DFT results

Compound	Space group	Case	Theory	Remark	Substitution energy E_sub [eV]
In2SnTe	I-42d	point defect Cd_In, 1-in-16 replacement	GGA-PBEsol	-	0.40
SrMg2Ag9	C2/m	point defect In_Ag (site 1 of 3), 1-in-27 replacement	r2SCAN+D3(BJ)	doubtful	-0.22
V	Im-3m	Mg substituting for V, 1 in 32	GGA-PBEsol	-	1.48
ordered Hf0.375Zr0.625N	R-3m	point defect Cl_N (next to 3 Hf and 3 Zr), 1-in-16 replacement	GGA-PBEsol	-	4.31
Mg3Y4Ir	P4/mmm	point defect Sc_Y (14-fold site), 1-in-16 replacement	GGA-PBEsol	-	0.13
CsCl-type VRu	-	point defect Bi_Ru, 1-in-16 replacement	r2SCAN+rVV10	-	3.32
TbIr3B2	P6/mmm	point defect Ga_B, 1-in-12 replacement	r²SCAN	doubtful: it includes the strain energy of another functional's geometry	0.15
tetragonal LaVO4	I41/amd	In substituting for V, 1 in 6	r²SCAN	-	9.77
Sc8SnSb5	I-4	point defect As_Sb (site 1 of 2), 1-in-10 replacement	r²SCAN	-	-0.61
ordered PdGe0.25Si0.75	Pm	point defect Ni_Si (site 3 of 3), 1-in-12 replacement	HSE	doubtful: it includes the strain energy of another functional's geometry	0.41
MgIn2Se4 (magnesium indium selenide)	I-4	point defect Hg_In (site 1 of 2), 1-in-10 replacement	LAK	doubtful: it includes the strain energy of another functional's geometry	3.05
LaPtGe2	P21/m	point defect Ga_Ge (3-fold site), 1-in-16 replacement	HSE	doubtful: it includes the strain energy of another functional's geometry	0.05
Sc4ZrZn	P4/mmm	point defect Au_Zn, 1-in-4 replacement	r2SCAN+SOC	-	-0.91
LaCoNiAs2	Cmme	point defect Ga_As (4-fold site), 1-in-12 replacement	r2SCAN+SOC	-	0.87
FrCdCl3	Pm-3m	point defect In_Cd, 1-in-8 replacement	r²SCAN	-	0.68
SrTa4O11	P6322	point defect Bi_Ta (site 1 of 2), 1-in-8 replacement	MACE-MPA-0+D3(BJ) (machine-learned potential)	-	7.43